trigonal Co2AlSi2 (01-11)/tetragonal BaO2 (001) stack | r2SCAN+rVV10 with HSE06 band edges (remark: this method failed a lab check: a barrier's change between two metals on one substrate) | φBn 2.92 eV | φBp 0.936 eV
cubic YP (100)/orthorhombic Ir2Si (001) | r2SCAN+rVV10 | work of interfacial separation 2.56 J m-2 | smallest cross-interface atomic separation 2.30 Å | contact potential across the interface -1.10 eV
hexagonal Zr2InN (0001)/tetragonal Ba2PbO4 (001) | r2SCAN+rVV10 | smallest cross-interface atomic separation 1.92 Å | interface dipole 2.30 eV
SnSe2 on PtTeS | r2SCAN+rVV10 with HSE06 band edges (remark: this method failed a lab check: barrier for holes) | VBM of PtTeS relative to SnSe2 0.116 eV
InAs/In0.75Al0.25As0.4375P0.5625 heterostructure on a (001) In0.75Al0.25As substrate | HSE06 + spin-orbit coupling | CBM of In0.75Al0.25As0.4375P0.5625 relative to InAs 0.585 eV | VBM of InAs relative to In0.75Al0.25As0.4375P0.5625 0.344 eV | computed energy gap of InAs 0.316 eV | computed energy gap of In0.75Al0.25As0.4375P0.5625 1.24 eV
Cmcm BaPd(010) on I-42d CuPN2(101) | r2SCAN+rVV10 (remark: this method failed a lab check: work of separation) | work of interfacial separation 2.30 J m-2
orthorhombic Ni2Ge (101)/monoclinic In6S7 (001) | r2SCAN+rVV10 | smallest cross-interface atomic separation 2.22 Å | interface dipole -0.554 eV
Pnma Ca2Ge(100) on Pnma TlAgTe(001), fit 2 | r2SCAN+rVV10 | work of interfacial separation 1.29 J m-2 | smallest cross-interface atomic separation 2.63 Å | interface dipole -1.31 eV